Relaxed structures from a DFT study of CHF3 adsorbed on bare Pt(111)

They can include metastable forms and reference structures, such as a clean host or a free molecule. Learned potentials proposed many of the starting structures, and made any amorphous part.

A slab (CF3HPt64), relaxed in r2SCAN+rVV10 with the first 32 atoms held:
69
Lattice="11.1024 0 0 -5.5512 9.615 0 0 0 24" pbc="T T F"
Pt 0 1.603 5
Pt 2.776 1.603 5
Pt 5.551 1.603 5
Pt 8.327 1.603 5
Pt -1.388 4.006 5
Pt 1.388 4.006 5
Pt 4.163 4.006 5
Pt 6.939 4.006 5
Pt -2.776 6.41 5
Pt 0 6.41 5
Pt 2.776 6.41 5
Pt 5.551 6.41 5
Pt -4.163 8.814 5
Pt -1.388 8.814 5
Pt 1.388 8.814 5
Pt 4.163 8.814 5
Pt 1.388 0.801 7.266
Pt 4.163 0.801 7.266
Pt 6.939 0.801 7.266
Pt 9.715 0.801 7.266
Pt 0 3.205 7.266
Pt 2.776 3.205 7.266
Pt 5.551 3.205 7.266
Pt 8.327 3.205 7.266
Pt -1.388 5.609 7.266
Pt 1.388 5.609 7.266
Pt 4.163 5.609 7.266
Pt 6.939 5.609 7.266
Pt -2.776 8.012 7.266
Pt 0 8.012 7.266
Pt 2.776 8.012 7.266
Pt 5.551 8.012 7.266
Pt 0 -0.001 9.509
Pt 2.775 -0.001 9.51
Pt 5.55 0 9.509
Pt 8.328 0 9.509
Pt -1.388 2.402 9.509
Pt 1.388 2.402 9.509
Pt 4.164 2.402 9.509
Pt 6.939 2.403 9.51
Pt -2.776 4.807 9.51
Pt 0 4.806 9.508
Pt 2.775 4.806 9.509
Pt 5.551 4.807 9.51
Pt -4.164 7.211 9.509
Pt -1.389 7.212 9.509
Pt 1.388 7.211 9.509
Pt 4.164 7.211 9.509
Pt 0 1.601 11.79
Pt 2.775 1.601 11.79
Pt 5.551 1.602 11.791
Pt 8.327 1.602 11.791
Pt -1.389 4.004 11.79
Pt 1.387 4.003 11.789
Pt 4.164 4.004 11.79
Pt 6.939 4.004 11.79
Pt -2.777 6.409 11.79
Pt -0.003 6.407 11.785
Pt 2.778 6.407 11.785
Pt 5.552 6.409 11.79
Pt -4.164 8.813 11.79
Pt -1.388 8.814 11.791
Pt 1.388 8.817 11.789
Pt 4.163 8.814 11.791
H 1.357 8.214 14.483
F 0.293 6.562 14.89
F 2.466 6.593 14.894
C 1.369 7.33 15.13
F 1.362 7.671 16.419

A slab (CF3HPt64), relaxed in r2SCAN+rVV10 with the first 32 atoms held:
69
Lattice="11.1024 0 0 -5.5512 9.615 0 0 0 24" pbc="T T F"
Pt 0 1.603 5
Pt 2.776 1.603 5
Pt 5.551 1.603 5
Pt 8.327 1.603 5
Pt -1.388 4.006 5
Pt 1.388 4.006 5
Pt 4.163 4.006 5
Pt 6.939 4.006 5
Pt -2.776 6.41 5
Pt 0 6.41 5
Pt 2.776 6.41 5
Pt 5.551 6.41 5
Pt -4.163 8.814 5
Pt -1.388 8.814 5
Pt 1.388 8.814 5
Pt 4.163 8.814 5
Pt 1.388 0.801 7.266
Pt 4.163 0.801 7.266
Pt 6.939 0.801 7.266
Pt 9.715 0.801 7.266
Pt 0 3.205 7.266
Pt 2.776 3.205 7.266
Pt 5.551 3.205 7.266
Pt 8.327 3.205 7.266
Pt -1.388 5.609 7.266
Pt 1.388 5.609 7.266
Pt 4.163 5.609 7.266
Pt 6.939 5.609 7.266
Pt -2.776 8.012 7.266
Pt 0 8.012 7.266
Pt 2.776 8.012 7.266
Pt 5.551 8.012 7.266
Pt 0.002 0.001 9.508
Pt 2.776 0 9.51
Pt 5.55 0.001 9.508
Pt 8.327 0.001 9.508
Pt -1.387 2.404 9.51
Pt 1.388 2.403 9.509
Pt 4.163 2.403 9.51
Pt 6.938 2.404 9.509
Pt -2.776 4.808 9.51
Pt 0 4.807 9.51
Pt 2.776 4.805 9.508
Pt 5.551 4.807 9.51
Pt -4.163 7.211 9.51
Pt -1.388 7.212 9.51
Pt 1.387 7.211 9.508
Pt 4.164 7.211 9.508
Pt 0 1.603 11.79
Pt 2.775 1.603 11.79
Pt 5.551 1.604 11.791
Pt 8.326 1.604 11.79
Pt -1.388 4.006 11.791
Pt 1.387 4.006 11.791
Pt 4.164 4.006 11.791
Pt 6.94 4.006 11.791
Pt -2.775 6.41 11.791
Pt -0.002 6.409 11.79
Pt 2.775 6.408 11.784
Pt 5.553 6.409 11.789
Pt -4.163 8.813 11.791
Pt -1.388 8.814 11.791
Pt 1.386 8.815 11.785
Pt 4.165 8.814 11.784
F 3.302 6.819 14.927
F 1.604 8.176 14.937
F 3.628 8.968 14.923
C 2.848 7.988 15.398
H 2.855 7.989 16.489

A slab (CF3HPt64), relaxed in r2SCAN+rVV10 with the first 32 atoms held:
69
Lattice="11.1024 0 0 -5.5512 9.615 0 0 0 24" pbc="T T F"
Pt 0 1.603 5
Pt 2.776 1.603 5
Pt 5.551 1.603 5
Pt 8.327 1.603 5
Pt -1.388 4.006 5
Pt 1.388 4.006 5
Pt 4.163 4.006 5
Pt 6.939 4.006 5
Pt -2.776 6.41 5
Pt 0 6.41 5
Pt 2.776 6.41 5
Pt 5.551 6.41 5
Pt -4.163 8.814 5
Pt -1.388 8.814 5
Pt 1.388 8.814 5
Pt 4.163 8.814 5
Pt 1.388 0.801 7.266
Pt 4.163 0.801 7.266
Pt 6.939 0.801 7.266
Pt 9.715 0.801 7.266
Pt 0 3.205 7.266
Pt 2.776 3.205 7.266
Pt 5.551 3.205 7.266
Pt 8.327 3.205 7.266
Pt -1.388 5.609 7.266
Pt 1.388 5.609 7.266
Pt 4.163 5.609 7.266
Pt 6.939 5.609 7.266
Pt -2.776 8.012 7.266
Pt 0 8.012 7.266
Pt 2.776 8.012 7.266
Pt 5.551 8.012 7.266
Pt -0.001 0 9.509
Pt 2.775 0 9.509
Pt 5.552 0 9.508
Pt 8.327 0 9.509
Pt -1.388 2.403 9.509
Pt 1.387 2.404 9.509
Pt 4.163 2.404 9.51
Pt 6.939 2.404 9.509
Pt -2.775 4.806 9.509
Pt 0 4.806 9.509
Pt 2.775 4.808 9.51
Pt 5.551 4.807 9.51
Pt -4.164 7.211 9.509
Pt -1.387 7.211 9.508
Pt 1.389 7.212 9.509
Pt 4.163 7.211 9.51
Pt -0.001 1.603 11.79
Pt 2.775 1.604 11.79
Pt 5.551 1.604 11.789
Pt 8.326 1.603 11.79
Pt -1.387 4.006 11.791
Pt 1.388 4.006 11.792
Pt 4.163 4.006 11.79
Pt 6.938 4.005 11.79
Pt -2.778 6.409 11.786
Pt 0.004 6.408 11.788
Pt 2.776 6.41 11.792
Pt 5.549 6.41 11.79
Pt -4.165 8.814 11.789
Pt -1.388 8.817 11.785
Pt 1.388 8.813 11.791
Pt 4.163 8.814 11.79
H -0.443 6.704 14.478
F -2.402 6.582 14.896
F -1.317 8.464 14.888
C -1.207 7.147 15.127
F -0.905 6.979 16.415

A slab (CF3HPt64), relaxed in rev-vdW-DF2 with the first 32 atoms held:
69
Lattice="11.1835 0 0 -5.5917 9.6852 0 0 0 24.1752" pbc="T T F"
Pt 0 1.615 5.037
Pt 2.796 1.615 5.037
Pt 5.591 1.615 5.037
Pt 8.388 1.615 5.037
Pt -1.398 4.035 5.037
Pt 1.398 4.035 5.037
Pt 4.193 4.035 5.037
Pt 6.99 4.035 5.037
Pt -2.796 6.457 5.037
Pt 0 6.457 5.037
Pt 2.796 6.457 5.037
Pt 5.592 6.457 5.037
Pt -4.193 8.878 5.037
Pt -1.398 8.878 5.037
Pt 1.398 8.878 5.037
Pt 4.193 8.878 5.037
Pt 1.398 0.807 7.319
Pt 4.193 0.807 7.319
Pt 6.99 0.807 7.319
Pt 9.786 0.807 7.319
Pt 0 3.228 7.319
Pt 2.796 3.228 7.319
Pt 5.592 3.228 7.319
Pt 8.388 3.228 7.319
Pt -1.398 5.65 7.319
Pt 1.398 5.65 7.319
Pt 4.193 5.65 7.319
Pt 6.99 5.65 7.319
Pt -2.796 8.07 7.319
Pt 0 8.07 7.319
Pt 2.796 8.07 7.319
Pt 5.592 8.07 7.319
Pt 0 0 9.579
Pt 2.796 0 9.579
Pt 5.591 0 9.578
Pt 8.389 0 9.578
Pt -1.398 2.421 9.579
Pt 1.398 2.42 9.578
Pt 4.194 2.421 9.579
Pt 6.99 2.421 9.579
Pt -2.796 4.842 9.579
Pt 0 4.842 9.578
Pt 2.796 4.842 9.578
Pt 5.592 4.842 9.579
Pt -4.194 7.264 9.579
Pt -1.398 7.264 9.578
Pt 1.398 7.264 9.577
Pt 4.194 7.264 9.578
Pt 0 1.614 11.873
Pt 2.796 1.614 11.873
Pt 5.592 1.614 11.874
Pt 8.388 1.614 11.874
Pt -1.398 4.034 11.873
Pt 1.398 4.035 11.872
Pt 4.194 4.034 11.873
Pt 6.99 4.035 11.873
Pt -2.796 6.456 11.873
Pt -0.001 6.455 11.869
Pt 2.797 6.455 11.869
Pt 5.592 6.456 11.873
Pt -4.194 8.878 11.873
Pt -1.398 8.878 11.873
Pt 1.398 8.881 11.871
Pt 4.193 8.878 11.873
H 1.382 8.415 14.622
F 0.285 6.828 15.222
F 2.476 6.825 15.222
C 1.381 7.605 15.372
F 1.382 8.105 16.622

A slab (CF3HPt64), relaxed in vdW-DF2 with the first 32 atoms held:
69
Lattice="11.6431 0 0 -5.8215 10.0832 0 0 0 25.1688" pbc="T T F"
Pt 0 1.681 5.244
Pt 2.911 1.681 5.244
Pt 5.821 1.681 5.244
Pt 8.732 1.681 5.244
Pt -1.456 4.201 5.244
Pt 1.456 4.201 5.244
Pt 4.366 4.201 5.244
Pt 7.277 4.201 5.244
Pt -2.911 6.722 5.244
Pt 0 6.722 5.244
Pt 2.911 6.722 5.244
Pt 5.821 6.722 5.244
Pt -4.366 9.243 5.244
Pt -1.456 9.243 5.244
Pt 1.456 9.243 5.244
Pt 4.366 9.243 5.244
Pt 1.456 0.84 7.62
Pt 4.366 0.84 7.62
Pt 7.277 0.84 7.62
Pt 10.188 0.84 7.62
Pt 0 3.361 7.62
Pt 2.911 3.361 7.62
Pt 5.821 3.361 7.62
Pt 8.732 3.361 7.62
Pt -1.456 5.882 7.62
Pt 1.456 5.882 7.62
Pt 4.366 5.882 7.62
Pt 7.277 5.882 7.62
Pt -2.911 8.402 7.62
Pt 0 8.402 7.62
Pt 2.911 8.402 7.62
Pt 5.821 8.402 7.62
Pt 5.82 -0.001 9.971
Pt 8.733 -0.001 9.971
Pt 1.455 2.518 9.971
Pt 4.367 2.519 9.972
Pt 7.277 2.519 9.972
Pt 10.187 2.519 9.972
Pt 0 5.039 9.97
Pt 2.911 5.039 9.97
Pt 5.822 5.04 9.972
Pt 8.732 5.04 9.972
Pt -4.367 7.561 9.972
Pt -1.457 7.562 9.97
Pt 1.455 7.562 9.97
Pt 4.367 7.562 9.97
Pt -5.821 10.082 9.972
Pt -2.911 10.082 9.972
Pt -0.001 1.677 12.371
Pt 2.911 1.677 12.371
Pt 5.821 1.677 12.373
Pt 8.732 1.677 12.373
Pt -1.457 4.197 12.37
Pt 1.455 4.197 12.368
Pt 4.367 4.197 12.37
Pt 7.276 4.197 12.371
Pt -2.912 6.719 12.37
Pt -0.004 6.718 12.362
Pt 2.913 6.718 12.362
Pt 5.822 6.719 12.37
Pt -4.367 9.24 12.371
Pt -1.454 9.241 12.372
Pt 1.455 9.244 12.371
Pt 4.364 9.241 12.372
H 1.428 8.555 15.363
F 0.326 6.898 15.743
F 2.544 6.907 15.745
C 1.431 7.667 15.995
F 1.429 8.005 17.314
